| Formula | Space group | Method | Atomic volume [A^3/atom] |
|---|---|---|---|
| Zn2Sn2As3P | C2 | r2SCAN | 24.6 |